Computed values

YIrAl (Imma) by SevenNet-l3i5 (machine-learned potential) => bulk modulus B_0 130 GPa
Sn2PtS2Se4 (Cm) by PET-OMAD-S+D3(BJ) (machine-learned potential) => bulk modulus B_0 55 GPa
LaScAlGaO6 (R3) by MACE-MPA-0 (machine-learned potential) => bulk modulus B_0 170 GPa
Mn2FeCo (P4mm) by MEAM (force field) => bulk modulus B_0 166 GPa
CoMgZn3O5 (Imm2) by MACE-MPA-0 (machine-learned potential) => bulk modulus B_0 161 GPa
Sc3Al2InN6 (Cm) by SevenNet-0 (machine-learned potential) => bulk modulus B_0 216 GPa
AgTe2Se (I4/mmm) by revPBE+D3(BJ) => bulk modulus B_0 69 GPa
Al8P4Sb3As (R3m) by SevenNet-l3i5 (machine-learned potential) => bulk modulus B_0 60 GPa
Zn4S3O (P-43m) by BLYP (remark: doubtful: the differences between the cells may be largely numerical noise or rounding) => bulk modulus B_0 76 GPa
MoWO6 (Amm2) by DFT-PBEsol => bulk modulus B_0 138 GPa
CsRbPtCl6 (F-43m) by DFT-PBEsol => bulk modulus B_0 12 GPa
HfTi5N6 (C2/m) by MACE-MPA-0 (machine-learned potential) => bulk modulus B_0 252 GPa
Mg2CdHg2S5 (I-4m2) by DFT (LDA) => bulk modulus B_0 64 GPa
Mn2FeCoNi12 (I4/mmm) by MEAM (force field) => bulk modulus B_0 183 GPa
B2 MgAg (Pm-3m) by PET-MAD-S 1.6 (machine-learned potential) => bulk modulus B_0 65 GPa; vs observed: bulk modulus 65.5 GPa (beta', single crystal, 300 K, from single-crystal elastic constants)
SiGe3N4O2 (P1) by MACE-MPA-0 (machine-learned potential) => bulk modulus B_0 95 GPa